DFT results

r2SCAN+rVV10 gives a single Co adatom on two layers of pseudomorphic W on Mo(110) (remark: functionals disagree on its spin; the added element's arrangement is assumed) a d_min(adatom–W) at the saddle point of the lowest-energy hopping path of 2.40 Å, a height above the topmost atom of the clean surface at the saddle point of the lowest-barrier hop of 1.95 Å, a Bader charge at the transition state of the lowest-barrier hop of -0.12 e and an abs(m_s) of the adatom from Hirshfeld partitioning, saddle point of the lowest-barrier hop of 1.98 Bohr magnetons.